{"compound": "Li8Se3O", "space_group": "Pm-3m", "system": "on the lattice of Li8S3O", "method": "PBE", "average electron effective mass [m0]": 0.44}
{"compound": "PbFCl-type SrFCl", "system": "under biaxial strain of -2.4% in the (001) plane", "method": "PBE", "average electron effective mass [m0]": 0.57}
{"compound": "La2ScYO6", "space_group": "P4/mmm", "method": "PBE", "average electron effective mass [m0]": 0.91}
{"compound": "KLaSn2O6", "space_group": "Amm2", "system": "under biaxial strain of -2% in the (010) plane", "method": "PBEsol", "average electron effective mass [m0]": 0.19}
{"compound": "La2BiAlO6", "space_group": "Fm-3m", "method": "r2SCAN", "average electron effective mass [m0]": 0.87}
{"compound": "Li2TaNbO6", "space_group": "R3", "method": "r2SCAN", "remark": "doubtful", "average electron effective mass [m0]": 1.20}
{"compound": "rutile GeO2", "space_group": "P4_2/mnm", "system": "under biaxial strain of -2% in the (001) plane", "method": "LAK", "average electron effective mass [m0]": 0.26}
{"compound": "Ta3SbO10", "space_group": "Pmm2", "system": "-1.2% uniaxial strain along [001]", "method": "optB88-vdW", "average electron effective mass [m0]": 0.61}
{"compound": "Cd3Be2S5", "space_group": "R3m", "method": "PBE+SOC", "average electron effective mass [m0]": 0.20}
{"compound": "BaCaHf2O6", "space_group": "Amm2", "method": "rSCAN", "average electron effective mass [m0]": 0.69}
{"compound": "SiO2", "space_group": "P6222", "system": "+3.6% shear strain between [0001] and [11-20]", "method": "PBEsol", "average electron effective mass [m0]": 0.52, "experiment": "SiO2 (amorphous): electron mass 0.5 m_e (film, tunnelling effective mass, thermally grown thin oxide, Fowler-Nordheim tunnelling)"}
{"compound": "BaPbTi2O6", "space_group": "Pmm2", "system": "+2% [001] uniaxial strain", "method": "PBEsol", "remark": "doubtful", "average electron effective mass [m0]": 0.70}